DFT results

* BaHgIn3 (I4mm): DFT-r2SCAN number of electrons in occupied 5p states per In atom 2.4, indium 5p band centre (filled states only, Fermi level at zero) -2.76 eV
* monoclinic ThVO4F (C2/m, no. 12): DFT-r2SCAN number of electrons in occupied 2p states per O atom 4.7, occupied O 2p band center relative to the valence band maximum -1.96 eV, number of electrons in occupied 2p states per F atom 5.5, occupied F 2p band center relative to the valence band maximum -2.88 eV
* C4H6N4O7 (P-1): r2SCAN+rVV10 number of electrons in occupied 2p states per C atom 2.5, occupied C 2p band center relative to the valence band maximum -4.99 eV, number of electrons in occupied 1s states per H atom 0.6, occupied H 1s band center relative to the valence band maximum -5.59 eV, number of electrons in occupied 2p states per O atom 4.3, occupied O 2p band center relative to the valence band maximum -3.84 eV
* rhombohedral Y3HfAl8 (R3m, no. 160): DFT-r2SCAN number of electrons in occupied 4d states per Y atom 2.3, yttrium 4d band centre (filled states only, Fermi level at zero) -1.90 eV, number of electrons in occupied 5d states per Hf atom 3.0, hafnium 5d band centre (filled states only, Fermi level at zero) -1.64 eV, number of electrons in occupied 3p states per Al atom 2.3, aluminum 3p band centre (filled states only, Fermi level at zero) -3.26 eV
* triclinic C22H10Br2F4 (P-1, no. 2): r2SCAN+rVV10 number of electrons in occupied 2p states per F atom 5.1, occupied F 2p band center relative to the valence band maximum -6.96 eV
* trigonal RaBiPtO6 (P312, no. 149): DFT-r2SCAN number of electrons in occupied 6s states per Bi atom 1.1, occupied Bi 6s band center relative to the valence band maximum -9.07 eV, number of electrons in occupied 6p states per Bi atom 1.1, occupied Bi 6p band center relative to the valence band maximum -4.36 eV, number of electrons in occupied 5d states per Pt atom 7.3, occupied Pt 5d band center relative to the valence band maximum -4.51 eV
* hexagonal Cs4Rb2SbAs (P-6m2, no. 187): r2SCAN+rVV10 number of electrons in occupied 5p states per Cs atom 6.0, occupied Cs 5p band center relative to the valence band maximum -10.02 eV, number of electrons in occupied 4p states per Rb atom 6.0, occupied Rb 4p band center relative to the valence band maximum -12.35 eV, number of electrons in occupied 5s states per Sb atom 1.8, occupied Sb 5s band center relative to the valence band maximum -7.28 eV
* monoclinic NaInCl2F2 (P2/c, no. 13): DFT-r2SCAN number of electrons in occupied 5s states per In atom 0.7, occupied In 5s band center relative to the valence band maximum -5.11 eV, number of electrons in occupied 5p states per In atom 0.7, occupied In 5p band center relative to the valence band maximum -2.80 eV, number of electrons in occupied 3p states per Cl atom 5.4, occupied Cl 3p band center relative to the valence band maximum -1.39 eV